DFT (PBEsol) gives the Ru2Ni(11-20) surface (P-3m1) (t_film = 3.9 Å) a work function Φ of 4.45 eV. DFT-LDA gives neutral Ge on the Se site (site 4 of 4) in a sheet of GeSb2Se4 (28 atoms per supercell) (remark: doubtful) a work function Φ of 5.21 eV. DFT (r2SCAN) gives the HfTiN2(010) surface (C2/m) (t_film = 13.9 Å) a work function Φ of 2.94 eV. DFT (PBE) gives the NiZnSn2(10-10) surface (P-3m1) (t_film = 14.4 Å) a work function Φ of 4.32 eV. DFT (PBEsol) gives the W2Mo3(100) surface (C2/m) (t_film = 19.2 Å) a work function Φ of 4.17 eV. DFT (PBE) predicts that a (010) film of PdAuSn8 (about 12 Å thick (on the ordered crystal's own axes), with In for the outermost Sn) has a work function Φ of 3.97 eV. WC predicts that a thin film exposing the (110) face of MnNi2 (slab thickness of about 8 Å) has a work function Φ of 4.17 eV. hybrid DFT (HSE06) predicts that the (001) surface of α-Sr2VO4 (I4/mmm) (18.8 Å film) (remark: doubtful: this k-mesh is coarse for a metal) has a work function Φ of 2.23 eV.